DFT results

clean As-terminated Si(001)-(2×1), neutral N atom on Si's site, surface supercell of 2.36 nm²
functional: r2SCAN+rVV10
remark: this method missed its lab check; includes a rearrangement of the surface; the dopant has lost some of that site's bonds
segregation energy from layer 9 to layer 3 (between dimer rows), negative if favorable: 0.29 eV